DFT results

Si(001)-(2×1)-H surface with the in-plane lattice strained +3.0% from its unstrained value, reaction H* + H* → H2(g) (recombinative desorption; both atoms leave one Si atom) with both atoms from the first of two neighbouring top atoms that aren't dimerised (SiH-H and SiH-H), cell cross-section 2.51 nm² parallel to the surface by RPBE//r²SCAN+rVV10 (remark: not checked against measurements; includes a rearrangement after desorption) => ΔE_des of the gaseous product -0.34 eV